Calculated properties

Within DFT (r2SCAN), Mg2PdH4 [I4/mmm] is found to have a length of lattice vector a of 3.124 Å, a c-axis length of 12.98 Å, a ρ of 4.171 g cm⁻³, a ⟨d_NN⟩ of 1.826 Å and an average bond length from Pd to its 2 closest atoms of 1.624 Å.